First-principles data

Cs4CdSb2Cl12 in R-3m
functional: r²SCAN and r²SCAN+rVV10
maximum polar LO phonon wavenumber: 302 cm-1

AgCdAlTe3 in Cm
functional: r²SCAN and r²SCAN+rVV10
maximum polar LO phonon wavenumber: 346 cm-1

NdP3O9·3H2O in P-6, no. 174
functional: DFT-r2SCAN
maximum polar LO phonon wavenumber: 3755 cm-1

K3SbS4 in I-43m, no. 217
functional: r²SCAN and r²SCAN+rVV10
maximum polar LO phonon wavenumber: 378 cm-1

BaSb in P-62m, no. 189
functional: r²SCAN and r²SCAN+rVV10
maximum polar LO phonon wavenumber: 139 cm-1

SnSe2 in I-42d, no. 122
functional: r²SCAN and r²SCAN+rVV10
maximum polar LO phonon wavenumber: 253 cm-1

BaLaCuSe2S in Cmcm, no. 63
functional: r²SCAN and r²SCAN+rVV10
maximum polar LO phonon wavenumber: 306 cm-1

Sc2S3 in Fddd, no. 70
functional: DFT-r2SCAN
maximum polar LO phonon wavenumber: 400 cm-1